Computed values

symmetric [1-10] tilt grain boundary on the (112) plane of C11b MoSi2 containing Ag in place of Si, solute coverage of 1.22 nm⁻² | RPBE (remark: not checked against measurements) | E_seg at the most stable site vs. the same site type in bulk MoSi2 (negative if bound) -0.87 eV